DFT results

| Formula | Symmetry | Case | Functional | Remark | ΔE_sub [eV] |
|---|---|---|---|---|---|
| chalcopyrite CuInS2 | I-42d | Se substituting for Cu, 1 in 8 | HSE06 hybrid DFT | doubtful: it includes the strain energy of another functional's geometry | 3.2 |
| orthorhombic Cu₂GeSe₃ | Imm2 | S(Se) center (next to 3 Cu and 1 Ge), 1/15 substitution | GGA-PBEsol | doubtful: it relaxed to a cell whose proportions differ from the given one's by over 8% | -0.3 |
| MnNi₆Zn | P4/mmm | In(Zn) center, 1/4 substitution | GGA-PBEsol | - | 0.5 |
| Mn2Ni3Si | P63/mmc | In substituting for Si, 1 in 6 | SOGGA | doubtful: it includes the strain energy of another functional's geometry | 2.6 |
| Fe₇Pt₃Ni₂ | P2/m | Co(Fe) center (site 4 of 5), 1/14 substitution | PET-OMat-S (machine-learned potential) | - | 0.1 |
| RuSi₄P₄ | P1 | Sn(Si) center (site 2 of 4), 1/16 substitution | r²SCAN+rVV10 | doubtful: the cell isn't fully relaxed | 0.9 |
| Ag₇Cu₂In₃ | Pm | Cd(In) center (12-fold site), 1/9 substitution | HSE06 hybrid DFT | - | 0.1 |
| KNbO₃ | Amm2 | Sn(Nb) center, 1/8 substitution | AM05 | doubtful: it includes the strain energy of another functional's geometry | 5.0 |
| ZrSn₃Se₈ | P1̄ | I(Se) center (site 1 of 4), 1/16 substitution | MS-PBEl | doubtful: it includes the strain energy of another functional's geometry | -0.2 |
| ZrCu₂Sn | P6₃/mmc | Sc(Zr) center, 1/8 substitution | r2SCAN meta-GGA | - | -0.6 |
| La₂IrPd | Fm3̄m | Ni(Ir) center, 1/8 substitution | r2SCAN meta-GGA | - | 1.1 |
| GaAl2PSb2 | P1 | Se substituting for Sb (site 2 of 4), 1 in 8 | HSE06 hybrid DFT | doubtful: it includes the strain energy of another functional's geometry | -0.2 |